{"formula": "rammelsbergite (NiAs2)", "sg": "Pnnm", "case": "(010) surface, 14.4 Å film", "xc": "DFT (PBE)", "electron work function [eV]": 4.8}
{"formula": "triiron silicide(110) surface", "sg": "Fm-3m", "case": "7.8 Å film", "xc": "DFT (LDA)", "electron work function [eV]": 5.1}
{"formula": "CoPd2Ni", "sg": "Pmm2", "case": "(110) surface, 6.4 Å film", "xc": "DFT (PBEsol)", "electron work function [eV]": 5.2}
{"formula": "B2 ScAg(110) surface", "sg": "Pm-3m", "case": "12.2 Å film", "xc": "DFT (PBE)", "electron work function [eV]": 3.6}
{"formula": "Ti2HfCN2(110) surface", "sg": "I4/mmm", "case": "8.8 Å film", "xc": "RPBE", "electron work function [eV]": 2.6}
{"formula": "CoNiSi2", "sg": "Pmn21", "case": "(010) surface, 5.2 Å film", "xc": "DFT (LDA)", "electron work function [eV]": 5.0}
{"formula": "Pd2GeSi(100) surface", "sg": "P21", "case": "14.8 Å film", "xc": "DFT (PBE)", "electron work function [eV]": 4.5}
{"formula": "TaW", "case": "(010) film, about 9 Å thick ({110} on the underlying cubic axes)", "xc": "rSCAN", "electron work function [eV]": 4.9}